Sb2STe2, Si on the Sb site (5-fold site) in a sheet, 1 in every 12 substituted | r2SCAN | work function Φ 5.0 eV
delta-WN, (11-20) surface, film thickness 10.0 Å | PBE | work function Φ 4.4 eV; vs experimental value: WN (phase not stated): work function = 5 eV